First-principles data

Compound, Space group, Case, Functional, Remark, Result
amorphous Ga-Zn mixed oxide with a molar Ga-to-Zn ratio of 2:1, -, "O atom (of a hydroxyl; neighbours Ga at 1.90 Å (which has 4 O), Ga at 1.93 Å (4 O); H at 1.000 Å; 1.0 Å from the defect) at interstitial H (charge +1; as a hydroxyl; nearest metals Ga at 2.4 Å, Zn at 2.5 Å, Ga at 2.5 Å, Ga at 2.6 Å and Zn at 3.3 Å)", HSE06 on r2SCAN geometries, such values missed their lab check; a learned potential made the glass, ¹⁷O quadrupolar coupling constant C_Q 6.63 MHz; EFG asymmetry parameter η 0.40
one hydrogen atom incorporated in delta-phase Ni2Si at the silicon lattice site 0.6 Å below the (100) surface terminated by nickel, -, "b < a < c, H at the edge of the vacancy, including the vacancy formation energy", rev-vdW-DF2, -, Δz of H from the topmost clean-surface atoms (positive outward) 0.11 Å; deviation of the hydrogen atom from the regular lattice position 1.46 Å; minimum H–Ni interatomic distance 1.70 Å; QTAIM charge of H -0.24 e; maximum host-atom displacement Δr_max 0.17 Å
gas-phase conversion of VCl4 to V(SiCl3)Cl3 via silylation by SiHCl3 with release of HCl, -, -, ωB97X-D3(BJ), -, d(V–Si) of the new bond in the first product 2.42 Å; Mayer bond order (MBO) of the newly formed V–Si bond in the first product 0.91; Hirshfeld charge of V in the first product 0.27 e; length of the newly formed H–Cl bond in the second product 1.28 Å; BO_Mayer(H–Cl) of the new bond in product 2 0.99
rutile GeO2, P42/mnm, "Os on Ge's site, in its lowest form at each charge", DD-r2SCAN, the spin is unsure; not checked against measurements, "donor level (+/0) above Ev 2.28 eV; dε(+1/0)/dP, referenced to the VBM 0 meV/GPa; pressure coefficient of EC − ε(+1/0) 52 meV/GPa"
amorphous In-Ga-Zn oxide (In:Ga:Zn = 10:1:1), -, "O atom (neighbours In at 2.07 Å (which has 4 O), In at 2.14 Å (5 O), In at 2.17 Å (5 O); 2.42 Å from the defect) at an O vacancy (charge 0; the missing O was bonded to 4 In; nearest metals In at 1.8 Å, In at 2.0 Å, In at 2.4 Å, In at 2.7 Å and In at 3.9 Å), 1 eV broadening, energy scale calibrated to ZnO's measured peak", LAK with a full core hole on r2SCAN geometries, such values missed their lab check; a learned potential made the glass, O K-edge absorption onset at a cross section of 0.25 Mb 530.72 eV; intensity-weighted mean energy of the O K-edge absorption (528–548 eV) 538.01 eV; position of the 1st of 4 absorption peaks at the O K edge 532.5 eV; O K-edge XAS peak position (peak 2 of 4) 536.8 eV; O K-edge XANES peak position (peak 3 of 4) 538.1 eV; O K-edge XAS peak position (4th of 4 peaks) 539.9 eV
TiSi2, Fddd, "P on Si's site near Si on Ti's site, with a the shortest axis and c the longest", PBEsol, not checked against measurements, formation energy relative to that of off-center P on Ti's site -0.52 eV
baddeleyite-type hafnia, -, "interstitial Li adjacent to a Ti dopant on a Hf site, total spin moment of 0 μB in the +1 charge state and 1 μB in the 0 charge state", HSE06, such energies were too low in their lab check, "vertical optical emission energy, conduction band to defect, charge +1 before capture 1.24 eV; vertical photoionization energy for electron emission from charge state 0 3.37 eV"
Ru(0001) surface with a 1/4 ML p(2×2) oxygen adlayer in hcp hollow sites, -, "surface Ru atom (bonded to H and 9 Ru, and to Si of the adsorbate; 1.2 Å below the adsorbate-free surface's top heavy atom) beside intact adsorbed SiH2, at a coverage of 0.99/nm²", RPBE ΔSCF on r2SCAN+rVV10 geometries, "its lab check passed, but had no case like this; a bond of the surface opens", BE(Ru 3d5/2) relative to the Fermi edge with single-line experimental calibration 279.75 eV; Ru 3d5/2 binding energy shift relative to the substrate peak -0.25 eV
ordered Mg0.125Zn0.875Se, "F-43m, No. 216", "interstitial Si, ordered compound, μi set to the pure elements", HSE06, a lower state may be missing; not checked against measurements, formation energy (EF = Eg/2) 3.66 eV; most stable charge state with the Fermi level at midgap 2 e; formation energy E_f of the defect with charge +2 for a Fermi level at the top of the valence band 1.16 eV; formation energy E_f of the defect with charge 0 for a Fermi level at the top of the valence band 4.26 eV
copper, "Fm-3m, No. 225", "I atom adsorption on the (111) surface, stepped (557) surface, no reconstruction, close-packed A steps separated by 12.4 Å terraces, I adsorbed every 7.6 Å along the step in a threefold hcp site formed by 2 edge and 1 terrace Cu atoms", PBEsol, not checked against measurements, relative energy ΔE with respect to the most favorable terrace site -0.23 eV
"La/Nb co-substituted Pca2₁ HfO2 (La on 6.25% of cation sites, Nb on 6.25% of cation sites)", -, "(001) film, 0% biaxial strain, Hf28La2Nb2O64 SQS cell, homogeneous polarization switching via Pbcm with O crossing the cation planes", r2SCAN+rVV10, this method missed its lab check; real films switch at far lower fields, "ideal coercive field from the steepest point of the switching energy profile, forward 17.0 MV/cm; backward-switching intrinsic Ec, from the steepest gradient of the energy–polarization path 16.3 MV/cm"
monolayer MoS2 capped with amorphous Al2O3, -, Mo atom (bonded to 5 S at 2.36 to 2.38 Å; 2.4 Å from the defect's centre; 3.0 Å into the monolayer MoS2 from the other interface) at an S vacancy (charge 0; 1.6 Å into the monolayer MoS2 from the interface) in a stack, HSE06 ΔSCF on HSE06+D3(BJ) geometries, atoms' shifts narrowly missed their lab check; one small model of the interface, Mo 3d core-level shift relative to the same atom in the defect-free structure -0.08 eV